Simulation summary

Pt7Ni4 [P-1], (100) surface, 9.1 Å film | DFT-PBEsol | magnetic moment: 0.5 μB per atom
IrFe2 (001) [Cmcm], thickness t = 10.1 Å | DFT-PBEsol (remark: not the ground state; doubtful) | magnetic moment: 0.5 μB per atom
K2MnI5 [I4mm], (100) surface, 4.2 Å film | hybrid DFT (HSE06) | magnetic moment: 0.5 μB per atom
CrAlSe3 [P21/m], sheet, 1 layer | revTPSS | magnetic moment: 0.6 μB per atom
CoLuH3 (100) [Cmcm], thickness t = 5.3 Å | DFT (r2SCAN) | magnetic moment: 0.3 μB per atom
Mn2GeI6 [P-31m], sheet, 1 layer | HSEsol (remark: not the ground state) | magnetic moment: 1.1 μB per atom
MgVO3 [Cmcm] | hybrid DFT (HSE06) | magnetic moment: 0.2 μB per atom
NiKCsCl5 [Imm2] | optPBE-vdW | magnetic moment: 0.1 μB per atom
TiCdInCl6 (11-20) [P312], thickness t = 6.6 Å | DFT (r2SCAN) | magnetic moment: 0.1 μB per atom
SnMn (10-11) [P6/mmm], thickness t = 4.2 Å | PBEsol+SOC | magnetic moment: 1.8 μB per atom
InNi2Co2Sb (11-20) [P-6m2], thickness t = 6.4 Å | hybrid DFT (HSE06) (remark: not the ground state) | magnetic moment: 0.7 μB per atom
CaVO3, (100) film, about 8 Å thick, with S for the outermost O | hybrid DFT (HSE06) | magnetic moment: 0.2 μB per atom
CuAgCo2 (11-20) [R-3m], thickness t = 6.5 Å | DFT (r2SCAN) | magnetic moment: 0.9 μB per atom
Ni3Rh3IrW [P-4m2] | MS-PBEl | magnetic moment: 0.3 μB per atom
Co2Y2Mg3 (100) [Cmmm], thickness t = 3.7 Å | DFT-PBEsol | magnetic moment: 0.3 μB per atom
NiFe3B4 [Imm2] | DFT-PBEsol | magnetic moment: 0.4 μB per atom
CrSbSe [P213], (001) surface, 9.4 Å film | hybrid DFT (HSE06) | magnetic moment: 1.0 μB per atom
rhombohedral CrI3, ultrathin sheet, 2-layer-thick film | MVS | magnetic moment: 0.8 μB per atom
MnPrGe (100) [P4/nmm], thickness t = 4.0 Å | DFT (r2SCAN) (remark: doubtful: the cell isn't fully relaxed) | magnetic moment: 2.6 μB per atom
RhBaTeO6, film with its surfaces parallel to the (11-20) planes, around 8 Å in thickness, indices relative to the ordered structure's axes, outermost O exchanged for S | DFT-PBEsol | magnetic moment: 0.0 μB per atom
FeCoSi [Pnma], (010) surface, 5.6 Å film | hybrid DFT (HSE06) | magnetic moment: 1.4 μB per atom
Mg4VO5 [I4/m] | r²SCAN+D3(BJ)-ATM (remark: not the ground state) | magnetic moment: 0.3 μB per atom
MoEuO4 (001) [I41/a], thickness t = 5.8 Å | DFT-PBEsol | magnetic moment: 1.2 μB per atom
MnBaF6 [R-3m] | hybrid DFT (HSE06) | magnetic moment: 0.4 μB per atom
Ce2S3 [Pnma] | DFT (r2SCAN) | magnetic moment: 0.4 μB per atom
Pt2NiAg, (11-20) film, about 8 Å thick, with Au for the outermost Ag | DFT-PBEsol | magnetic moment: 0.4 μB per atom
NiPt [I41/amd] | DFT-PBEsol | magnetic moment: 0.5 μB per atom; vs measured: NiPt (disordered, Fm-3m): saturation moment per atom = 0.25 μB (disordered, vibrating sample magnetometer)
Al3NiMn2 [P4/mmm] | MGGAC | magnetic moment: 1.0 μB per atom
Mn2GeSe4 [I-42m], (101) surface, 10.1 Å film | DFT-PBEsol (remark: not the ground state) | magnetic moment: 1.4 μB per atom
Ru2MnSc2Hf [I4/mmm] | DFT (r2SCAN) | magnetic moment: 0.5 μB per atom
NiMg2O3 (11-20) [P-3m1], thickness t = 4.5 Å | DFT-PBEsol | magnetic moment: 0.2 μB per atom
Pt3Fe2V [P4/mmm] | hybrid DFT (HSE06) | magnetic moment: 1.1 μB per atom